[r2SCAN] orthorhombic VMo2Al in Ama2, no. 40: real part of the relative permittivity at 633 nm = 5.2, imaginary part of the dielectric function at 633 nm = 30
[r²SCAN+rVV10] trigonal diindium triselenide (In2Se3) in P-3m1, no. 164: electron occupation of the 5s subshell per indium atom = 1.0, occupied In 5s band center relative to the valence band maximum = -5.52 eV, electron occupation of the 5p subshell per indium atom = 1.6, electron occupation of the 4p subshell per selenium atom = 4.5, occupied Se 4p band center relative to the valence band maximum = -2.03 eV
[r2SCAN] CaAg4Ge2 in Cmmm: bulk modulus B = 78 GPa
[r2SCAN] monoclinic Sr2YbOsO6 in P21/c, no. 14: volume = 13.5 Å³/atom
[r2SCAN] orthorhombic VRuSi in Ima2, no. 46: formation energy = -0.59 eV/atom
[r2SCAN] orthorhombic RuPO4 in Cmcm, no. 63: maximum local spin magnetic moment μ_spin within a sphere = 0.60 μ_B, mean spin-splitting energy over the uppermost 1 eV of the occupied bands = 0.009 eV, mean spin-splitting energy over the first 1 eV of the unoccupied bands = 0.023 eV, ΔE (lowest non-altermagnetic order minus lowest altermagnetic order) = 0.8 meV per magnetic atom
[HSE06] Bi2Ge3S6 in C2/m: calculated E_gap = 0.82 eV
[r2SCAN] orthorhombic Sm3Co6Sn5 in Immm, no. 71: shear modulus G = 53.4 GPa, Young's modulus E = 134 GPa, transverse contraction ratio = 0.26, crystallographic density Dx = 8.68 g cm⁻³, bulk modulus under hydrostatic loading = 90.7 GPa, universal anisotropy = 0.28